DFT results

TiV₅ (100) surface in Cmmm, thickness t = 4.3 Å
functional: r2SCAN+D3(BJ)
calculated Eg: 0.00 eV

Nb₃Te₄ in P6₃/m, niobium-site indium (In(Nb)), site fraction 1/18
functional: r2SCAN+SOC
remark: doubtful: it includes the strain energy of another functional's geometry
substitutional energy: 1.93 eV

CoTeBr in C2/m
functional: rVV10
incompressibility: 37 GPa

Pt8Ge in I4/mmm, (001) surface, 4.0 Å film
functional: PBEsol
workfunction: 5.64 eV

S₃SeSn₄Te₄ in P3m1, tin-site vanadium (site 1 of 4), site fraction 1/12
functional: r2SCAN+D3(BJ)
cell length a: 3.897 Å
lattice parameter c: 25.18 Å
average distance from the dopant site to its 6 nearest neighbors: 2.548 Å
relative change in mean atomic volume: -1.006 %

Rh₃W (101̄0) surface in P6₃/mmc, thickness t = 14.1 Å
functional: r2SCAN+SOC
remark: doubtful: it includes the strain energy of another functional's geometry
surface energy per unit area: 2.60 J/m²

AlIn₈, film, in (100) orientation,, roughly 10 Å in thickness, outermost In sites occupied by Ga
functional: r2SCAN
workfunction: 4.00 eV

As₂GeNi₅ (001) surface in Immm, thickness t = 11.2 Å
functional: HSE06
calculated Eg: 0.00 eV

C₂Ge₂TiV₃ in P3m1, germanium-site aluminum (Al(Ge)) (6-fold site), site fraction 1/8
functional: r2SCAN-L
DOS within ~0.4 eV of EF: 0.620 states/eV per atom

Al₃CaPt in Fmm2
functional: r2SCAN
elastic Debye temperature θD: 319.7 K

Li₄Nb₄O₇S in Cm
functional: MACE-MPA-0+D3(BJ) (machine-learned potential)
incompressibility: 152 GPa

MgPt3 in Pm-3m
functional: r2SCAN+SOC
DOS within ~0.2 eV of EF: 0.876 states/eV per atom
average electron speed at the Fermi level: 4.055 10⁵ m/s

AlCuMg₃PdY₃ in P3, neutral antisite palladium on the yttrium sublattice (Pd(Y)), calculated in a cell of 27 atoms
functional: HSE06
DOS within ~0.4 eV of EF: 0.561 states/eV per atom

Hf₃Si₂ in P4/mbm, silicon-site antimony (Sb(Si)), site fraction 1/12
functional: r2SCAN
cell length a: 7.044 Å
lattice parameter c: 3.683 Å
average distance from the dopant site to its 9 nearest neighbors: 2.838 Å
relative change in mean atomic volume: 1.849 %

Ca₂Mg₃O₆Sr in C2/m
functional: r2SCAN
formation energy: -2.93 eV per atom

Nb₃Te₈V, tellurium-site antimony (Sb(Te)) (next to 2 Nb and 1 V) in a sheet, 12.5% Sb doping
functional: BEEF-vdW
remark: not the ground state
DOS within ~0.4 eV of EF: 0.629 states/eV per atom
spin polarisation of the electronic states near the Fermi level: 9.57 %
total magnetic moment per cell: 2.335 μ_B
maximum atom-resolved spin moment: 1.532 μ_B